| Compound | Symmetry | System | Functional | Atomic volume [Å3/atom] |
|---|---|---|---|---|
| Y2OsPt3Si4 | P-4m2 | (001) plane strained biaxially by +2.4% | PBEsol | 17.1 |